Computed values

YNb2O5N (P1, triclinic) | DFT (r2SCAN) | formation energy from the elements -2.91 eV per atom
Sr6BiSb2P (P2_1/c, monoclinic) | r²SCAN+rVV10 | formation energy from the elements -1.17 eV per atom